First-principles data

Q: What does hybrid DFT (HSE06) give for Ga₄TeSe₃ [Cm]?
A: The computed least direct gap is 1.76 eV and the computed band gap with spin-orbit coupling is 1.70 eV.

Q: What does hybrid DFT (HSE06) give for Nd₄PdO₇ [P1̄] (remark: 4f levels left out)?
A: The computed least direct gap is 2.78 eV and the computed band gap with spin-orbit coupling is 2.65 eV.